Crystal, System, Method, Remark, Last normal stress before it first gives way [GPa]
Bi substituting for Al at the Σ9 (221)[1-10] symmetric tilt grain boundary in fcc Al, "one Bi atom per 0.48 nm² of boundary, pulled along its normal at 0 K with the lateral lattice held, 80-site bicrystal 5.6 Å across at its narrowest with boundaries 14 Å apart", r2SCAN, not checked against measurements, 1.2